Computed values

GLLB-SC run on boron subarsenide (B6As) finished: theoretical energy band gap = 3.78 eV [experiment: band gap = 3.2 eV]
HSE06 hybrid DFT run on CuAu-ordered GaAlN2 finished: theoretical energy band gap = 4.17 eV
GLLB-SC run on monoclinic LiCuO2 (C2/m) finished: theoretical smallest valence-to-conduction band gap at the same k-point = 1.648 eV
GW (G0W0@PBE) run on beta-silicon carbide, +2% uniaxial strain parallel to [110] finished: theoretical smallest valence-to-conduction band gap at the same k-point = 5.424 eV [experiment: unstrained SiC (cubic, F-43m): smallest direct gap = 6.0 eV (300 K)]